First-principles data

NiSeSi [P2_13, No. 198] was studied in r²SCAN, where its energy of formation equals -0.29 eV/atom. BaF3NbO2 [P4/nmm, No. 129] was studied in r2SCAN+rVV10, where its energy of formation equals -3.57 eV/atom. TlFeCr2O8 [C2/m] was studied in r2SCAN+U, where its energy of formation equals -1.62 eV/atom. LiMgO6OsTi [R3, No. 146] was studied in r²SCAN, where its energy of formation equals -2.33 eV/atom. Within r2SCAN+U, Co3Li7O10 [C2/m, No. 12] is found to have an energy of formation of -1.64 eV/atom. Within HSE06+D3, H4I4PTl [I4_1/a, No. 88] is found to have an energy of formation of -0.19 eV/atom. Within r²SCAN, PRh3 [Pnma, No. 62] is found to have an energy of formation of -0.49 eV/atom. B4CoLaRe3 [P-1, No. 2] was studied in r²SCAN, where its energy of formation equals -0.36 eV/atom. Within r²SCAN, ReS6Ta3 [P6_3/mcm, No. 193] is found to have an energy of formation of -1.05 eV/atom. Within r²SCAN, B4TaTi [Immm, No. 71] is found to have an energy of formation of -0.94 eV/atom. BePSc6 [P2_1/m, No. 11] was studied in r²SCAN, where its energy of formation equals -0.42 eV/atom. Within r²SCAN, B2Cu2S5Zn [P2_1, No. 4] is found to have an energy of formation of -0.50 eV/atom.